- Mg₁₄ZrCu in Amm2: DFT (r2SCAN) small-sphere absorption in water over the 400–700 nm range 10 μm²/μm³, small-sphere absorption in water over the 700–1350 nm range 2.3 μm²/μm³
- MgRh₆Si₄ in P-6m2: DFT (r2SCAN) reflectance at 450 nm 49 %, reflectance at 550 nm 48 %, reflectance at 633 nm 52 %, reflectance at 650 nm 52 %